Computed values

Crystal; Symmetry; Functional; Result
AcCs₅O₄; No. 12; r2SCAN+rVV10; "electron effective mass m_n* (density of states) 0.43 m0; 300 K effective density of conduction-band states N_C 7.2e+18 cm⁻³; energy distance from the lowest conduction band to the next 1.04 eV; effective hole mass 1.4 m0; hole density-of-states effective mass 3.4 m0; effective density of states in the valence band at 300 K 1.6e+20 cm⁻³"
CFe₆Zn₂; No. 123; r²SCAN; "Fe 3d PDOS per atom integrated over occupied states 6.8; occupied Fe 3d band centre relative to E_F -2.79 eV; Zn 3d PDOS per atom integrated over occupied states 9.9; occupied Zn 3d band centre relative to E_F -7.54 eV; C 2p PDOS per atom integrated over occupied states 3.6; occupied C 2p band centre relative to E_F -5.53 eV"
Fe3IrP8; P2/m; r²SCAN; "Fe 3d PDOS per atom integrated over occupied states 7.0; occupied Fe 3d band centre relative to E_F -2.22 eV; Ir 5d PDOS per atom integrated over occupied states 7.7; occupied Ir 5d band centre relative to E_F -4.50 eV; P 3p PDOS per atom integrated over occupied states 3.4; occupied P 3p band centre relative to E_F -4.59 eV"
InPd₃Sn₂; No. 11; r²SCAN; "imaginary part of the interband dielectric function at 0.5 eV 68; imaginary part of the interband dielectric function at 0.75 eV 42; imaginary part of the interband dielectric function at 1 eV 27; imaginary part of the interband dielectric function at 1.25 eV 21; imaginary part of the interband dielectric function at 1.5 eV 18; imaginary part of the interband dielectric function at 2 eV 14"
C₁₀H₁₁BrO₂; No. 4; r2SCAN+rVV10 shifted to the HSE06 gap; "refractive index for 589 nm light polarised parallel to the b-axis 1.65; 589 nm refractive index along an indicatrix axis inclined at 24° to a 1.74; refractive index at 589 nm at 27° to the c axis 1.93"
AlGe₃Tb₂; No. 62; r²SCAN; product of resistivity and electron mean free path along the least favourable axis 54.9 ×10⁻¹⁶ Ω m²
KO₈TaV₂; No. 62; HSE; theoretical bandgap 4.3 eV
Cl₅MnPb; No. 15; r2SCAN+U+rVV10; volume 26 A^3/atom